DFT results

When Ti₅WC₅ (No. 12) is calculated with r2SCAN, the nearest neighbours (Ti–C) is 2.03 Å and the nearest neighbours (W–C) is 2.16 Å.
We ran r2SCAN on Y₃Mg₃Pt₂Al (No. 189) and found that its nearest neighbours (Mg–Al) is 2.78 Å, its nearest neighbours (Mg–Pt) is 2.84 Å and its nearest neighbours (Y–Pt) is 3.03 Å.